Simulation summary

Rb₂CN₂ (001) (space group C2/m) / r2SCAN / surface energy: 0.22 J/m^2
Cs₄InI₅ (121) (space group P4) / r²SCAN+rVV10 / surface energy: 0.24 J/m^2
Nd₃Ni₂Al₅ (310) (space group P4/mbm), no spin / r²SCAN+rVV10 / surface energy: 1.52 J/m^2
Ag₃BiTe₃ (101̄1) (space group R3̄) / r2SCAN / surface energy: 0.24 J/m^2
Mg₃Rh₃Ge (112̄0) (space group R3̄m) / r2SCAN / surface energy: 1.50 J/m^2
Hg4Te3Se (space group Pmn21), (210) surface / r²SCAN+rVV10 / surface energy: 0.22 J/m^2
Zr₄TaAl₃ (101) (space group I4/mcm) / r2SCAN / surface energy: 1.99 J/m^2
As₄Se₄ (010) (space group P2₁/c) / r²SCAN+rVV10 / surface energy: 0.18 J/m^2
zircon-type ScPO₄ (100) (space group I4₁/amd) / r2SCAN / surface energy: 0.75 J/m^2
AcNiGa₃ (110) (space group I4mm), no spin / r2SCAN / surface energy: 1.14 J/m^2
Nb₅Ge₃ (112) (space group I4/mcm) / r2SCAN / surface energy: 2.05 J/m^2
tetragonal Sr₂NiMoO₆ (100) / r²SCAN+U / surface energy: 1.10 J/m^2